Calculated properties

SbVO4 [Pbcn, #60] / MACE-MPA-0 (machine-learned potential) / volume per atom: 14.1 A^3/atom
ScVIr6 intermetallic [P4/mmm, #123] / SOGGA / volume per atom: 14.1 A^3/atom